First-principles data

With r²SCAN+rVV10 shifted to the HSE06 gap, we obtain for monoclinic lanthanum praseodymium bromide (LaPrBr5) (P21/m, monoclinic) (remark: 4f levels left out) a calculated absorption onset relative to the band gap of 0.18 eV, an absorption threshold for vertical transitions at α = 10 μm⁻¹ of 1.51 eV, a direct optical absorption coefficient α at λ = 589 nm of 5.8 per μm and a limiting efficiency of a 0.5-micrometre-thick solar cell based on the direct absorption spectrum of 25.6 %.
With r²SCAN shifted to the HSE06 gap, we obtain for La2MgIrO6 (P21/c) a calculated absorption onset relative to the band gap of 0.02 eV, an absorption threshold for vertical transitions at α = 10 μm⁻¹ of 1.61 eV, a direct optical absorption coefficient α at λ = 589 nm of 13 per μm and a limiting efficiency of a 0.5-micrometre-thick solar cell based on the direct absorption spectrum of 22.8 %.
With r²SCAN shifted to the HSE06 gap, we obtain for rhombohedral thallium cadmium tin oxide (Tl2CdSnO6) (R3, rhombohedral) a calculated absorption onset relative to the band gap of 0.48 eV, an absorption threshold for vertical transitions at α = 10 μm⁻¹ of 2.54 eV, a direct optical absorption coefficient α at λ = 589 nm of 4.5 per μm and a limiting efficiency of a 0.5-micrometre-thick solar cell based on the direct absorption spectrum of 22.1 %.
Calculations on Sn2SeS (P21/m) with r²SCAN+rVV10 shifted to the HSE06 gap yield a calculated absorption onset relative to the band gap of 0.55 eV, an absorption threshold for vertical transitions at α = 10 μm⁻¹ of 1.86 eV, a direct optical absorption coefficient α at λ = 589 nm of 19 per μm and a limiting efficiency of a 0.5-micrometre-thick solar cell based on the direct absorption spectrum of 17.7 %.
Calculations on Ca3AsN (Pnma) with r²SCAN shifted to the HSE06 gap yield a calculated absorption onset relative to the band gap of 0.09 eV, an absorption threshold for vertical transitions at α = 10 μm⁻¹ of 2.85 eV, a direct optical absorption coefficient α at λ = 589 nm of 3.0 per μm and a limiting efficiency of a 0.5-micrometre-thick solar cell based on the direct absorption spectrum of 25.1 %.
With r²SCAN+rVV10 shifted to the HSE06 gap, we obtain for monoclinic yttrium aluminum selenide (YAlSe3) (Pm, monoclinic) a calculated absorption onset relative to the band gap of 0.07 eV, an absorption threshold for vertical transitions at α = 10 μm⁻¹ of 2.74 eV, a direct optical absorption coefficient α at λ = 589 nm of 0.00 per μm and a limiting efficiency of a 0.5-micrometre-thick solar cell based on the direct absorption spectrum of 13.0 %.
With r²SCAN+rVV10 shifted to the HSE06 gap, we obtain for hexagonal potassium cobalt selenide (K6CoSe4) (P63mc, hexagonal) a calculated absorption onset relative to the band gap of 0.06 eV, an absorption threshold for vertical transitions at α = 10 μm⁻¹ of 2.97 eV, a direct optical absorption coefficient α at λ = 589 nm of 0.00 per μm and a limiting efficiency of a 0.5-micrometre-thick solar cell based on the direct absorption spectrum of 8.5 %.
With r²SCAN+rVV10 shifted to the HSE06 gap, we obtain for hexagonal La3AgGeTe7 (P63, hexagonal) a calculated absorption onset relative to the band gap of 0.53 eV, an absorption threshold for vertical transitions at α = 10 μm⁻¹ of 1.95 eV, a direct optical absorption coefficient α at λ = 589 nm of 15 per μm and a limiting efficiency of a 0.5-micrometre-thick solar cell based on the direct absorption spectrum of 19.0 %.